Calculated properties

At the HSE06 level, Bi3O4Cl [P4/mmm] (cell parameters taken from Bi3O4Br) shows a calculated E_g of 2.2 eV. When unstrained Bi3O4Cl (phase not stated) is measured, the band gap is 2.8 eV.
At the r²SCAN level, In4Ga3P6Sb [R3m] (remark: doubtful: the gap is so narrow that the bands may be crossed or inverted) shows a calculated E_g of 0.0 eV.
According to HSE06+D3(BJ), C12H12N2Te2 [P-1] (uniaxially strained by +1.2% along [001]) has a calculated E_g of 2.1 eV.
At the HSE06 level, Sc6Co3AsP2 [C2] (under 7.5 GPa pressure) shows a calculated E_g of 0.0 eV.